Simulation summary

| Crystal | Space group | System | Theory | Ru isomer shift δ (vs. Ru metal) [mm/s] | Signed quadrupole coupling constant (QCC) of Ru [mm/s] | Electric field gradient V$_{zz}$ at Ru [×10²¹ V/m²] | EFG asymmetry parameter η at the Ru site |
|---|---|---|---|---|---|---|---|
| ZnRuLa$_{3}$ | P$\bar{1}$ | 99Ru Mössbauer spectrum | r2SCAN | 0.22 | -0.88 | -11.4 | 0.64 |
| RuLa$_{3}$ | Cmcm | 99Ru Mössbauer spectrum | r2SCAN | 0.17 | -0.78 | -10.1 | 0.14 |
| La5Mg2Ru3 | I213 | 99Ru Mössbauer spectrum | r2SCAN | 0.09 | -1.10 | -14.1 | 0.51 |
| RuTbGe | Pnma | 99Ru Mössbauer spectrum | r2SCAN | -0.37 | 0.55 | 7.06 | 0.16 |